Calculated properties

Task: estimate the optB88-vdW on rev-vdW-DF2 geometries result for an ordered monolayer of the carboxylic acid C3H6O2 (R-COOH → RCOO* + ½ H2, R = ethyl) on pristine RuAl(110) (packing density 5.32 molecules/nm², 2 per supercell) (remark: this kind of calculation missed its lab check; r2SCAN+rVV10's magnetism here may be an artefact; such changes were mostly too negative; noisy by about 0.05 eV).
Answer: work function change upon coating -1.45 eV